First-principles data

When Zr2InSn intermetallic (P4/mmm) is calculated with GGA-PBEsol, the bulk modulus K is 106 GPa.